Simulation summary

According to optB88-vdW, La2HfZrGe2 in No. 71 has a mean atomic volume of 25.2 Å3/atom.
At the Stillinger-Weber (force field) level, Cd4Hg2STe5 in No. 156 (biaxial ε∥ = +1%, (0001) plane) shows a mean atomic volume of 32.6 Å3/atom.
At the DFT (r2SCAN) level, ScZr3Al2 in No. 115 shows an enthalpy of formation of -0.26 eV atom⁻¹.
According to DFT (r2SCAN), AgHg2InS4 in Cm has an enthalpy of formation of -0.39 eV atom⁻¹.
According to PET-OMat-S (machine-learned potential), Ba2Ga3Si in No. 191 (biaxial ε∥ = -2%, (11-20) plane) has a strain energy of 6.442 meV atom⁻¹ and a direction-averaged in-plane stress σip (positive for tension) of -1.854 GPa.
At the TASK level, Ba2RhVO6 in No. 225 (remark: doubtful) shows a CBM effective mass of 0.30 mₑ.
According to HISS+SOC, CaLaIr in No. 107 has a computed band gap of 0.00 eV.
At the hybrid DFT (HSE06) level, CsCl-type CoSi (biaxial ε∥ = -0.75%, (001) plane) shows a net magnetic moment μ of 0.47 μ_B/atom.
According to DFT-PBEsol, MgCd2Te3 in No. 6 has an enthalpy of formation of -0.53 eV atom⁻¹.
According to GFN1-xTB (tight binding), B4P2AsSb in No. 156 has a bulk elastic modulus of 149 GPa.
According to DFT-PBEsol, Li2Zn2AsP in No. 8 (uniaxial [100] strain of +2.4%) has a strain energy of 2.892 meV atom⁻¹ and a uniaxial stress σ (positive in tension) of 2.470 GPa.
According to PET-OMAD-S (machine-learned potential), CrVO4-type GaPO4 in Cmcm (remark: without LO-TO splitting) has a highest optical phonon frequency at Γ of 1135 cm⁻¹.
At the DFT (r2SCAN) level, LaNbO4 in No. 13 shows a D_calc of 5.935 g/cc, an average nearest-neighbor distance of 1.994 Å, a unit-cell parameter a of 5.299 Å, a length of lattice vector b of 5.712 Å, a unit-cell parameter c of 5.497 Å and an angle between the a and c axes of the conventional cell of 95.76 deg. In the lab, LaNbO4 (monoclinic, C2/c) shows a density of 5.906 g/cm³ (powder, X-ray density, XRD unit cell).
According to DFT (r2SCAN), LaPtInGa2 in No. 22 has a mean atomic volume of 20.9 Å3/atom.
At the r²SCAN+rVV10 level, ZrIr2SSe5 in No. 8 shows a mean distance between the iridium site and the 6 closest atoms of 2.472 Å.
According to hybrid DFT (HSE06), Cd4S3Te in No. 6 has a computed band gap of 1.25 eV.
According to PET-OMat-S (machine-learned potential), AgZn3InS5 in No. 1 (at p = 2 GPa) has a mean atomic volume of 21.4 Å3/atom.
At the SCAN+rVV10 level, Ti5Rh4Al in No. 123 shows an average DOS within approximately ±0.2 eV of the Fermi level of 1.051 states/eV per atom.
At the DFT-PBEsol level, Hf2Nb2Cu in No. 139 shows a basal-plane ρe-ph at room temperature of 23.94 μΩ-cm, a ρph(300 K) along c of 62.21 μΩ-cm, an EPC constant λ of 0.625 and an electronic mean free path at room temperature of 3.292 nm.
At the CAM-B3LYP level, CdSe in No. 87 (remark: without LO-TO splitting) shows a highest optical phonon frequency at Γ of 223 cm⁻¹.
At the DFT (r2SCAN) level, YGaO3 in No. 167 (at the lattice parameters of LaGaO3) (remark: without LO-TO splitting) shows a highest optical phonon frequency at Γ of 643 cm⁻¹.
At the DFT-PBEsol level, Eu4SeTe3 in No. 166 shows a lowest Γ-point phonon frequency excluding acoustic modes (imaginary reported as negative) of 51.82 cm⁻¹.
At the DFT-PBEsol level, LaRhF6 in No. 148 shows an enthalpy of formation of -2.77 eV atom⁻¹.
At the DFT (LDA) level, Ca2TiO4 in No. 139 shows a computed band gap of 1.91 eV.